Computed values

| compound | system | method | remark | core-level Ru 3d5/2 binding energy (from the Fermi level, calibrated to one measured line) [eV] | core-level Ru 3d5/2 binding-energy shift (relative to the substrate's own line) [eV] | initial-state part of the Ru 3d5/2 shift (relative to the substrate's own line) [eV] | final-state (screening) part of the Ru 3d5/2 shift (relative to the substrate's own line) [eV] |
|---|---|---|---|---|---|---|---|
| Ru(0001), with a quarter layer of O in hcp hollows (2×2) | surface Ru atom (bonded to H and 9 Ru; 1.2 Å below the adsorbate-free surface's top heavy atom; one of 3 alike) beside intact adsorbed Al(NMe2)3, coverage 0.99 per nm² | r²SCAN ΔSCF on r²SCAN+rVV10 geometries | its lab check passed, but had no case like this | 279.59 | -0.41 | -0.39 | -0.02 |